First-principles data

Compound & Space group & Case & Method & Calculated VBM–CBM gap [eV] & experiment \\
\hline
rhombohedral BeHgCd2S4 & R3m, rhombohedral & - & hybrid DFT (HSE06) & 1.75 & - \\
monoclinic La4N2S3 & C2/c, monoclinic & ε = +3% along [010], all other strain components zero & DFT (r2SCAN) & 2.06 & - \\
YVO4 & I41/amd & -1.5% biaxial strain in the (001) plane & hybrid DFT (HSE06) & 4.48 & unstrained YVO4 (I41/amd): band gap = 3.7 eV (host lattice of activated phosphor) \\
BaAuZn2Sn & I4mm & - & DFT (LDA) & 0.00 & - \\
monoclinic Ag4SiGeSe6 & Cm, monoclinic & - & PBE0 & 0.94 & - \\
Cd3SnSeTe3 & R3m & - & hybrid DFT (HSE06) & 1.15 & - \\
InGeScTe3 & C2 & - & DFT (LDA) & 0.00 & - \\
tetragonal osmium tetroxide & I-42m, tetragonal & external pressure of 8 GPa & DD-r²SCANH & 5.22 & - \\